DFT results

At the ωB97M-V/SMD//B3LYP-D4 with 12 explicit outer waters level, [Ce(C4H4O6)(H2O)6]+ in aqueous media (dodecahedral, doublet, ligand bound by 2 carboxyl O, protonated at alcohol O ×2; ligand, in any protonation state: L-tartrate) shows a total IAO charge of the explicit outer hydration shell of 0.18 e. According to ωB97M-V//r²SCAN+rVV10, the reaction Sc* + F* + HNMe2(g) → Sc(NMe2)* + HF(g) at a top Sc atom (originally bonded to 5 F) on (100) ScF3 at the fivefold site (lateral cell area of 1.62 nm²) (remark: not checked against measurements; a state may be metastable) has a reaction energy of the ligand's uptake of 1.05 eV. At the r2SCAN meta-GGA level, the C–H complex (C(Al)–H(i)) in α-aluminum oxide (charge 0, C3 symmetry, local vibrational mode: the 2nd highest of 4, a bend or wag of H across its bond to C, 2-fold degenerate) shows a mode frequency (harmonic) of 1416 cm^-1 and an ω_harm (defect H → D) of 1045 cm^-1. At the PBE0-D3(BJ) level, the gas-phase reaction GaCl3(SMe2) → GaCl3 + Me2S shows a reactant Ga-S distance to the leaving group of 2.408 Å, a total Wiberg-Mayer bond index to the leaving ligand of 0.54, a relaxed bond force constant k_relaxed for the bond that dissociates of 90 N/m, a q_Bader(LG), reactant (LG = leaving group) of 0.21 e and a De to unrelaxed fragments of 155 kJ mol⁻¹. According to PBE0-D3(BJ)/SMD//B3LYP-D4, the splitting of the Si–N linkage of Si(NH2)2F-NHSiH3 (a molecular model of silicon nitride) by a pair of HF molecules in aqueous media (with 3 extra water molecules treated explicitly, 1 mol L⁻¹ preassembled etchant, via an associative pathway) (remark: this method missed its lab check) has a ΔG‡ of TS4 measured from the separated reactants at 25 °C (step with 2 H transfers) of -65.0 kJ mol⁻¹, a Gibbs free energy of the fourth intermediate (adduct) relative to the separated reactants at 25 °C of -75.4 kJ mol⁻¹, a G(TS5, Si–N cleavage) − G(separated reactants) at 25 °C of -52.8 kJ mol⁻¹ and a Gibbs energy ΔG of the post-reactive complex relative to the reactants at infinite separation (25 °C) of -134.5 kJ mol⁻¹. At the optB88-vdW//rev-vdW-DF2 level, loss of one I atom from adsorbed SiHI3 to the surface, forming SiHI2* and I*, on Si-terminated Mo3Si(110) (remark: not checked against measurements) shows an energy of reaction with all species adsorbed separately of -0.43 eV. According to harmonic transition-state theory on optB88-vdW//rev-vdW-DF2, loss of one F atom from adsorbed AlF3 to the surface, forming AlF2* and F*, on Al-terminated Al3Ta(110) (remark: the same calculation in rev-vdW-DF2 missed its lab check on barriers) has a log10 kf(200 °C) in s⁻¹ of 4.8, a log10 kf(300 °C) in s⁻¹ of 6.4, a log10 kf(400 °C) in s⁻¹ of 7.5, a log10 of the reverse reaction rate per site in s⁻¹ at unit coverages and 300 °C of 13.1 and a log10 of the reaction probability per incident gas molecule at 300 °C of 0.0. At the binary-encounter-Bethe (BEB) theory on Hartree-Fock orbitals with an ωB97M-V threshold level, gaseous SnH3(NMe2) (name: (dimethylamido)trihydridotin) (remark: not checked against measurements) shows a Maxwellian-averaged ionization rate coefficient at an electron temperature of 2 eV of 4.9e-16 m³/s, a Maxwellian-averaged ionization rate coefficient at an electron temperature of 3 eV of 3.3e-15 m³/s, a Maxwellian-averaged ionization rate coefficient at an electron temperature of 5 eV of 1.9e-14 m³/s and a Maxwellian-averaged ionization rate coefficient at an electron temperature of 10 eV of 9.4e-14 m³/s. At the GGA-PBEsol level, Ti,C-codoped wurtzite Al0.67Sc0.33N with 4.17% of the cation sites occupied by Ti and 4.17% of the anion sites by C (zero stress, single Al30Sc16Ti2C2N46 SQS, monodomain state) (remark: the same calculation in r2SCAN+rVV10 missed its lab check) shows a piezoelectric coefficient d33 of 35.7 pm/V, a piezoelectric coefficient d31 of -12.3 pm/V, a piezoelectric coefficient d15 of -2.1 pm/V and a d33,f (clamped film, along c) of 16.79 pm/V. At the r²SCAN+rVV10 level, a t-ZrO2 (001) slab in vacuum (P42/nmc, 6 cation layers) (indexed using lattice parameters 3.6, 3.6 and 5.2 Å, applied biaxial strain of -1.5%, nothing adsorbed) (remark: not checked against measurements) shows an effective coordination number in cation layer 1 from the surface, averaged over both faces of 4.6, an effective coordination number in cation layer 2 from the surface, averaged over both faces of 5.8 and an effective coordination number in cation layer 3 from the surface, averaged over both faces of 6.25. At the r2SCAN meta-GGA level, an O atom (bonded to 3 In and 1 Zn; 2.57 Å from the defect) at an O vacancy (charge +2; the missing O was bonded to 1 In, 1 Ga and 2 Zn; nearest metals Zn at 1.6 Å, In at 2.3 Å, Zn at 2.3 Å, Ga at 2.7 Å and In at 3.4 Å) in amorphous InGaZnO4 cooled from the melt at 270 K/ps (remark: such values missed their lab check; a learned potential made the glass) shows a C_Q(¹⁷O) of 2.64 MHz and an EFG asymmetry parameter η of 0.61. According to rev-vdW-DF2, the decomposition of surface-bound CH2 to surface-bound CH and H on Ir(111) with 5.8 coadsorbed I atoms per nm² (simulation cell of 1.03 nm² in the surface plane) (remark: the saddle is mainly another motion than the bond's breaking) has a C-H separation at the saddle point for the dissociating bond of 1.15 Å, a magnitude of the TS imaginary frequency with the slab atoms held fixed of 165 cm^-1, a q_Bader(ads) at the TS of -0.24 e and a zero-point energy contribution to the forward activation barrier of -0.06 eV.